First-principles data

(011)-oriented MoMn4C2 surface [Cmcm] | r2SCAN | surface energy: 1.80 J/m²
Au2SbSe3 [P-1] | r2SCAN+rVV10 | volume: 26.6 Å³ per atom
zincblende magnesium sulphide | r2SCAN | density: 2.06 g/cm³ | cohesive energy: 3.98 eV/atom; vs experimental value: MgS (Fm-3m): cohesive energy = 185 kcal/mol, or 4.01 eV per atom (298 K); MgS (cubic, Fm-3m): density = 2.68 g/cm³ (theoretical density)
Sr5O4 [P4/nmm] | r2SCAN | volume: 20.5 Å³ per atom
NaMoAsS [R3m] | r2SCAN+rVV10 | magnetic moment: 0.00 μB per atom
defect chalcopyrite zinc gallium selenide | r2SCAN | magnetic moment: 0.00 μB per atom
CrMoO3 [P-3] | r2SCAN+U | shear modulus: 91 GPa | Young's modulus: 239 GPa
TaNb2Te5 [C2/m], spin-paired calculation | r2SCAN+rVV10 | density: 7.82 g/cm³ | cohesive energy: 4.80 eV/atom | states at Fermi level: 0.331 per eV per atom
Ta3Si2 [P4/mbm], spin-paired calculation | r2SCAN | formation energy: -0.61 eV per atom
(21-1)-oriented V8WGe surface [P2/m] | r2SCAN | work function: 4.66 eV
(100)-oriented Sr3Ti4Si16N28 surface [P-43m] | r2SCAN | surface energy: 1.68 J/m²
MnCo2B4 [Immm] | r2SCAN | magnetic moment: 0.00 μB per atom
Pt2ScInTe5 [I4/mcm] | r2SCAN+rVV10 | volume: 25.7 Å³ per atom
Be4BP [Pnma] | r2SCAN | formation energy: -0.08 eV per atom
(10-11)-oriented Mn2Fe3Ge surface [P63/mmc] | r2SCAN | work function: 3.89 eV
TiSn2 [Fddd] | r2SCAN | magnetic moment: 0.00 μB per atom